Calculated properties

Q: What does Boltzmann equation in r2SCAN+U give for Cu5O2(AsO4)2 (P-1) (temperature: 300)?
A: The average frequency-normalised phonon broadening at 300 K at the r2SCAN+U level is 4.1 % and the coherence fraction κ_C/κ_L at 300 K (r2SCAN+U, BTE) is 18.00 %.

Q: What does Boltzmann equation in r2SCAN+U give for Cu3BaO4 (Cmmm, No. 65)?
A: The average frequency-normalised phonon broadening at 300 K at the r2SCAN+U level is 2.6 %.

Q: What does Boltzmann equation in r2SCAN+U give for LiNi3O4 (C2/m)?
A: The average frequency-normalised phonon broadening at 300 K at the r2SCAN+U level is 2.0 %.

Task: estimate the Boltzmann equation in r2SCAN+U result for NiPr2BaO5 (Immm, No. 71).
Answer: average frequency-normalised phonon broadening at 300 K at the r2SCAN+U level 9.6 %

Task: estimate the Boltzmann equation in r2SCAN+U result for CuGd3O6 (P-1, No. 2) (temperature: 300).
Answer: average frequency-normalised phonon broadening at 300 K at the r2SCAN+U level 2.6 % and coherence fraction κ_C/κ_L at 300 K (r2SCAN+U, BTE) 13.19 %

Q: What does Boltzmann equation in r2SCAN+U give for V4MgO10 (P-1, No. 2) (temperature: 300)?
A: The average frequency-normalised phonon broadening at 300 K at the r2SCAN+U level is 15.4 %.

Q: What does Boltzmann equation in r2SCAN+U give for Sn2MnO6 (Pbcn, No. 60) (temperature: 300)?
A: The average frequency-normalised phonon broadening at 300 K at the r2SCAN+U level is 0.7 % and the coherence fraction κ_C/κ_L at 300 K (r2SCAN+U, BTE) is 2.61 %.

Q: What does Boltzmann equation in r2SCAN+U give for 4H-barium manganite?
A: The average frequency-normalised phonon broadening at 300 K at the r2SCAN+U level is 1.4 %.

Task: estimate the Boltzmann equation in r2SCAN+U result for TiNiTeO6 (P4_2nm, No. 102) (temperature: 300).
Answer: average frequency-normalised phonon broadening at 300 K at the r2SCAN+U level 1.2 % and coherence fraction κ_C/κ_L at 300 K (r2SCAN+U, BTE) 2.47 %

Q: What does Boltzmann equation in r2SCAN+U give for TiV2O4 (Cmmm) (temperature: 300)?
A: The average frequency-normalised phonon broadening at 300 K at the r2SCAN+U level is 3.2 % and the off-diagonal share of the phonon thermal conductivity at 300 K (Hubbard-corrected r2SCAN) is 2.34 %.

Task: estimate the Boltzmann equation in r2SCAN+U result for KGe2V3O9 (P6_3/mmc, No. 194).
Answer: average frequency-normalised phonon broadening at 300 K at the r2SCAN+U level 9.0 %

Task: estimate the Boltzmann equation in r2SCAN+U result for LiNiVO4 (P4122) (temperature: 300).
Answer: average frequency-normalised phonon broadening at 300 K at the r2SCAN+U level 2.4 % and coherence fraction κ_C/κ_L at 300 K (r2SCAN+U, BTE) 9.34 %

Q: What does Boltzmann equation in r2SCAN+U give for NiAsO3 (P2_1/c, No. 14) (temperature: 300)?
A: The average frequency-normalised phonon broadening at 300 K at the r2SCAN+U level is 5.9 %.

Q: What does Boltzmann equation in r2SCAN+U give for MnBaTeO6 (P312, No. 149)?
A: The average frequency-normalised phonon broadening at 300 K at the r2SCAN+U level is 0.9 %.

Task: estimate the Boltzmann equation in r2SCAN+U result for VMg2O3 (P-3m1, No. 164).
Answer: average frequency-normalised phonon broadening at 300 K at the r2SCAN+U level 0.6 %

Q: What does Boltzmann equation in r2SCAN+U give for Ni4Li3SbO8 (C2/m, No. 12)?
A: The average frequency-normalised phonon broadening at 300 K at the r2SCAN+U level is 7.6 %.